Computed values

| compound | system | method | remark | shortest Mn-Mn distance within the cluster [Å] | shortest distance to a surface O atom [Å] | net Bader charge on the cluster [e] | net Hirshfeld spin moment on the cluster [μB] | adhesion energy against the free cluster frozen in this shape (positive if bound) [eV] |
|---|---|---|---|---|---|---|---|---|
| Mn_5 cluster on TiN(111) with O at 100% of the next-layer N sites | lowest heaped or upright form | r2SCAN+rVV10 | an idealized termination | 2.62 | 2.04 | 3.63 | 5.2 | 8.34 |